Within RPA@r2SCAN, tetragonal BaSrTa2N2O4 in I4mm (remark: doubtful: the cell and its end members may not have kept one structure) is found to have an energy of mixing from SrTaNO2 and BaTaNO2 in the P4mm structure of 2.663 meV/atom.